Calculated properties

formula  case  method  remark  minimum Ru–Ru bond length [angstrom]  length of the longest ruthenium–ruthenium bond [angstrom]  distance from surface Ru to the bonded O atom of the adsorbate [angstrom]  distance from surface Ru to the bonded C atom of the adsorbate [angstrom]
bare Ru(0001) slab  surface Ru atom (bonded to 9 Ru, and to O and C of the adsorbate; level with the adsorbate-free surface's top heavy atom; one of 2 alike) beside intact adsorbed CoCp(CO)2, coverage 0.99 per nm²  r2SCAN+rVV10  at best metastable, as a reacted form is lower  2.56  2.79  2.16  2.17